Calculated properties

the Σ83 (735)[11-2] symmetric tilt grain boundary in fcc Rh
functional: RPBE
remark: the same calculation in r2SCAN missed its lab check
σGB (grain boundary energy): 1.271 J m⁻²